* BAs (F-43m) at a substitutional Si doping level of 5.7×10²⁰ cm⁻³ (As-site dopant fraction x = 1.56%), periodic array of neutral dopants, at the undoped r2SCAN lattice, no spin-orbit coupling: TASK on r2SCAN geometries (remark: the same calculation in HSE06 missed its lab check) conductivity effective mass of the undoped host with the same number of holes in the rigid-band model 0.292 m₀, unscreened free-carrier plasma energy from rigid emptying of the undoped host's valence bands to the same hole concentration 1.64 eV